Simulation summary

r2SCAN predicts that Sr3Ba2Si4 (space group P21/c, no. 14) has a mean atoms-in-molecules (AIM) charge on Ba of 1.17 e, a mean atoms-in-molecules (AIM) charge on Sr of 1.31 e and a mean atoms-in-molecules (AIM) charge on Si of -1.57 e.
r2SCAN+rVV10 predicts that C12H16CuN4O4 (space group P21/c, no. 14) has a mean atoms-in-molecules (AIM) charge on N of -1.32 e, a mean atoms-in-molecules (AIM) charge on H of 0.08 e, a mean atoms-in-molecules (AIM) charge on Cu of 1.23 e, a mean atoms-in-molecules (AIM) charge on C of 0.64 e and a mean atoms-in-molecules (AIM) charge on O of -1.24 e.